First-principles data

one-shot HSE06 on r2SCAN+rVV10 orbitals and geometries gives a freestanding (100)-oriented tetragonal ZrO2 (P42/nmc) thin film with a thickness of 10 cation layers (clean slab, indexed to a 3.6 × 3.6 × 5.2 Å bulk cell) (remark: this method missed its lab check; it may have no barrier to the lower form; only metastable; the k-mesh can miss a band edge) a depth of the bulk valence band maximum below the average of the two surface vacuum levels of 7.72 eV.
rev-vdW-DF2 gives SiI3CH2CHCH2(ads) → SiI2CH2CHCH2(ads) + I(ads) on NiSi(111) with mixed Ni/Si termination (remark: this method missed its lab check) an activation barrier relative to the adsorbed reactant of 0.34 eV and an Ea,app (from the gas-phase reactant) of -1.58 eV.
transition-state theory on ωB97M-V//r2SCAN+rVV10 gives the reaction N-H* + Ge2H6 → N-GeH3* + GeH4 on NH2/OH/NH-terminated amorphous Si2N2O (1.7, 3.4 and 3.4 groups/nm², respectively) (supercell area 1.18 nm², p_gas = 10 Pa) (remark: r2SCAN+rVV10 missed its lab check on sticking probabilities; a higher saddle may lie on the way; an approximate top, which may be no true saddle; its edge-sharing tetrahedra may be unusually reactive; one patch of a glass that a learned potential made; the slab has a lower form; with estimated vibrations) a log10 of the net rate per site in s⁻¹ at 150 °C, ignoring competing reactions of -15.3, a log10 of the net rate per site in s⁻¹ at 250 °C, ignoring competing reactions of -12.4, a log10 of the net rate per site in s⁻¹ at 350 °C, ignoring competing reactions of -10.4 and a log10 of the net rate per site in s⁻¹ at 450 °C, ignoring competing reactions of -8.9.
rev-vdW-DF2//r2SCAN+rVV10 gives the reaction toluidine → C7H8N* + H* (by N-H scission; toluidine = p-toluidine) on bare Cu(111) (0.88 nm² cell) (remark: r2SCAN+rVV10 missed its lab check on barriers) an Ea from the adsorbed state of 1.50 eV and a ΔETS (vs. separated reactants) of 0.51 eV.
r2SCAN gives L12 Al3Lu(111) roughened by 0.5 monolayer of its own atoms on random lattice sites (mean of 2 realizations, slab cross-section 120 Å²) (remark: not checked against measurements) a k∥-conserving fraction of electron reflection of 0.40 and an interband reflection probability of electrons of 0.40.
PBEsol gives a rock-salt TiN(001) barrier layer of 2 atomic planes between fcc Ir(111) leads (bottom-to-top order, 16:11:16 commensurate interface supercell (surface cells per layer), max. strain 2.4%, layer-to-layer twist of close-packed rows 4°, then 4°, top electrode twinned with respect to the bottom one) (remark: the same calculation in r2SCAN missed its lab check; an idealized interface) a W_adh (TiN/upper Ir) of 2.03 J/m².
ωB97M-V/SMD//B3LYP-D4 with no outer waters predicts that aqueous [AsO2(OH)]²⁻ (trigonal pyramidal, singlet) has a WBI_min(As–O_oxo) of 1.00, a maximum As–O(oxo) Wiberg bond index (WBI) of 1.01 and a Wiberg bond index (WBI) between As and the hydroxo ligand of 0.56.
CCSD(T)//PBE0-D3(BJ) predicts that the gas-phase reaction Se(tBu)2 → SeH(tBu) + Me2C=CH2 (remark: not checked against measurements) has an enthalpy of activation at 298 K (one step) of 218.9 kJ mol⁻¹.